MS-PBEl predicts that a Pb substitutional on In (8-fold site) in orthorhombic ordered In0.5Al0.5As in Amm2 (1 in 12) has a density of states within about 0.4 eV of the Fermi level of 0.309 states/eV per atom.

r²SCAN predicts that tetragonal YScAs(101) surface in P4/nmm (10.8 Å film) has a theoretical band gap of 0.00 eV.

BEEF-vdW gives a sheet of ScPS4 an ionization potential of 6.82 eV.

MS1 predicts that monoclinic SrAu2Sn2(100) surface in P2_1/m (9.5 Å film) (remark: doubtful) has a density of states within about 0.2 eV of the Fermi level of 0.510 states/eV per atom.

PBEsol predicts that tetragonal TiCuAl in I4mm has a density of states within about 0.4 eV of the Fermi level of 0.705 states/eV per atom.

r²SCAN predicts that monoclinic Zn2Ga2N2SO in Pm has a formation energy of -0.80 eV/atom.

TM predicts that a Ru substitutional on Pt (next to 6 Te) in mitrofanovite Pt3Te4 in R-3m (1 in 12) (remark: doubtful: it includes the strain energy of another functional's geometry) has a substitution energy of 0.79 eV.

r²SCAN predicts that a neutral Y monovacancy (6-fold site) in hexagonal YNi2Al3 in P6/mmm (36-atom cell) has a density of states within about 0.4 eV of the Fermi level of 0.425 states/eV per atom.

HSE06 gives beta-Sr2GeN2(110) surface (7.3 Å film) a theoretical smallest direct gap of 1.358 eV.

PBEsol predicts that Ca3MnCo2Ru3P6 in F222 has a mean distance from Co to its 4 nearest neighbours of 2.290 Å.

PBEsol predicts that a Ni substitutional on Rh in rhombohedral Ca2Rh3Pt in R-3m (1 in 12) has a density of states within about 0.4 eV of the Fermi level of 0.820 states/eV per atom.

MACE-MPA-0 (machine-learned potential) gives tetragonal HfZr3VN5(110) surface in I4mm (9.0 Å film) (remark: not the ground state) a surface energy of 1.24 J/m2.